DFT results

| Compound | Space group | System | Theory | Result |
|---|---|---|---|---|
| Cu3TaTeSe2S | Cm | p-type transport | HSE06+SOC | absolute Seebeck coefficient S(T = 300 K) at doping level N = 1e+18 cm⁻³ 411 uV/K; absolute Seebeck coefficient S(T = 300 K) at doping level N = 1e+19 cm⁻³ 220 uV/K; absolute Seebeck coefficient S(T = 300 K) at doping level N = 1e+20 cm⁻³ 78 uV/K; absolute Seebeck coefficient S(T = 300 K) at doping level N = 1e+21 cm⁻³ 46 uV/K |
| AgNiAuO4 | Imma | - | r2SCAN+U | one-dimensional rms displacement of Ag atoms at 298 K 0.116 Å; one-dimensional rms displacement of Ni atoms at 298 K 0.083 Å; one-dimensional rms displacement of Au atoms at 298 K 0.077 Å; one-dimensional rms displacement of O atoms at 298 K 0.097 Å |
| K2Sm2IrO7 | R-3c | temperature: 300 K | DFT (r2SCAN) | frequency below which phonons contribute 50% of κ_L in 100 nm grains 53 cm⁻¹; frequency below which phonons contribute 90% of κ_L in 100 nm grains 142 cm⁻¹ |
| Tl2SiS3 | P-1 | - | r2SCAN+rVV10 and r2SCAN | peak center of the strongest Raman line 404 cm⁻¹; area percentage of the strongest Raman peak 28; absolute Raman scattering efficiency of the strongest line 1200 ×10⁻⁹ per cm per sr; total Raman scattering efficiency 4300 ×10⁻⁹ per cm per sr; average ion-clamped dielectric constant 6.28 |